Simulation summary

rhombohedral IrV<sub>2</sub>C (space group R3m, rhombohedral)
functional: DFT-LDA
density of states N(E) averaged over approximately E<sub>F</sub> ± 0.2 eV: 0.625 states/eV per atom
average Fermi velocity: 2.995 10⁵ m/s

rhombohedral InHgPTe (space group R3m, rhombohedral), -1.5% biaxial strain in the (10-10) plane
functional: DFT-LDA
density of states N(E) averaged over approximately E<sub>F</sub> ± 0.2 eV: 0.037 states/eV per atom
E(ε) − E(0): 3.965 meV per atom
mean in-plane stress (negative in compression): -1.448 GPa

Ga5N4P (space group R3m)
functional: DFT-LDA
density of states N(E) averaged over approximately E<sub>F</sub> ± 0.2 eV: 0.053 states/eV per atom

BaMgIn3 (space group I-4m2), +1% biaxial strain in the (001) plane
functional: vdW-DF-C09
density of states N(E) averaged over approximately E<sub>F</sub> ± 0.2 eV: 0.338 states/eV per atom
E(ε) − E(0): 1.399 meV per atom
mean in-plane stress (negative in compression): 0.654 GPa

tetragonal Sn<sub>3</sub>Ge<sub>2</sub>C (space group I-4m2, tetragonal), +2% uniaxial strain along [001]
functional: DFT-LDA
density of states N(E) averaged over approximately E<sub>F</sub> ± 0.2 eV: 0.172 states/eV per atom
E(ε) − E(0): 2.088 meV per atom
uniaxial stress (tension positive): 1.460 GPa

rhombohedral LuCaS<sub>2</sub> (space group R-3m, rhombohedral)
functional: GGA-PBEsol
density of states N(E) averaged over approximately E<sub>F</sub> ± 0.2 eV: 0.306 states/eV per atom
average Fermi velocity: 7.186 10⁵ m/s
modulus of rigidity (Hill average): 55.44 GPa
aggregate Young's modulus Y (VRH): 136.2 GPa
elastic tensor component C<sub>11</sub>: 154.5 GPa
elastic tensor component C<sub>12</sub>: 38.90 GPa

cubic NiAgScMg (space group F-43m, cubic)
functional: DFT-LDA
density of states N(E) averaged over approximately E<sub>F</sub> ± 0.2 eV: 0.714 states/eV per atom
average Fermi velocity: 5.232 10⁵ m/s

tetragonal Mn<sub>2</sub>CoFe<sub>3</sub> (space group P4/mmm, tetragonal), at 2.5 GPa
functional: GGA-PBEsol
remark: doubtful: the average over energy may be far from the value at the Fermi level itself, and can even change the other way
density of states N(E) averaged over approximately E<sub>F</sub> ± 0.2 eV: 1.219 states/eV per atom